| Crystal | Space group | Case | Method | Remark | Result |
|---|---|---|---|---|---|
| MgAs2Te4 | R-3m | - | r2SCAN+rVV10 | - | constant-volume specific heat capacity at 298 K 0.248 J g⁻¹ K⁻¹ |
| AgSnSbS4 | Imma | - | HSE06+SOC | - | intrinsic Seebeck coefficient at 300 K -422 μV K⁻¹; intrinsic Seebeck coefficient at 600 K -217 μV K⁻¹; intrinsic Seebeck coefficient at 900 K -160 μV K⁻¹ |
| monoclinic BaO$_6$Se$_2$Zn | P2$_1$/c | - | r2SCAN | - | phonon cut-off frequency ν$_{max}$ 864 cm^-1; frequency of the uppermost LO branch as q → 0 864 cm^-1; average phonon frequency 326 cm^-1; first-moment Debye temperature 625 K; largest gap in the phonon spectrum 156 cm^-1; energy of zero-point lattice vibrations 60.6 meV/atom |
| monoclinic Ca$_3$Ge$_2$P$_4$ | P2$_1$/c | holes | r2SCAN+SOC | The undoped crystal's own electrons and holes change the coefficient by 10 μV/K or more up to 10¹⁸ per cm³ at 900 K, and the second set's often at heavier doping and lower temperature too. Those values hang on the gap, and on giving electrons and holes the same relaxation time. r2SCAN usually makes a gap too narrow. HSE06 gives these bands a gap of 1.37 eV | thermopower at 300 K for a doping level of 1e+18 cm⁻³ 446 μV K⁻¹; thermopower at 300 K for a doping level of 1e+19 cm⁻³ 252 μV K⁻¹; thermopower at 300 K for a doping level of 1e+20 cm⁻³ 90 μV K⁻¹; thermopower at 300 K for a doping level of 1e+21 cm⁻³ 42 μV K⁻¹ |